Simulation summary

Cd₂BeSSe₂ (space group I4̄m2, no. 119); PBE (remark: without LO-TO splitting); ω_max(Γ): 471 1/cm
VAl₅ (space group R3̄c, no. 167); r²SCAN; theoretical electronic band gap: 0.00 eV
In₆GaAlN₈ (space group P3m1, no. 156); PBE+D4 (remark: doubtful: it includes the strain energy of another functional's geometry); formation energy from the elements: -0.28 eV atom⁻¹
Zr₂VWSe₈, 2D slab, in the unit cell of Zr₂VWS₈; PBEsol; workfunction: 5.01 eV
TiCr3Al2C2 (space group P3m1); PBE; theoretical electronic band gap: 0.00 eV
Al2NP (space group P-4m2); MACE-MPA-0 (machine-learned potential); volume: 14.8 Å³/atom
tetragonal CaTiO3 (space group I4/mcm); r²SCAN; ΔE (vs. Cmcm phase): 5.78 meV atom⁻¹
ordered Cd₀.₇₅Hg₀.₂₅Te (space group Cm, no. 8), +2% (100) biaxial strain; HSE06@PBE; theoretical electronic band gap: 0.67 eV [measured: Cd0.75Hg0.25Te (alloy, F-43m): optical gap = 1.03 eV (film, electrodeposited, annealed at 300 C, optical absorption)]
MgCd₂ZnTe₄ (space group Pm, no. 6); r²SCAN; conduction-band effective mass: 0.12 m0
half-Heusler HfNiSn (space group F-43m); PBE (remark: without LO-TO splitting); ω_max(Γ): 220 1/cm
LiAuCuAl (space group F4̄3m, no. 216); PET-OMat-S (machine-learned potential); c11: 95.20 GPa; c12: 95.78 GPa; c44: 65.40 GPa
Cd3SSe2 (space group R3), +2% biaxial strain in the (0001) plane; GLLB-SC; theoretical minimum direct band gap: 1.638 eV